With RPBE, we obtain for MgZn (space group Pmma) (remark: doubtful: the cell and its end members may not have kept one structure) an alloy formation energy referenced to the P63/mmc phases of magnesium and zinc of -86.39 meV/atom.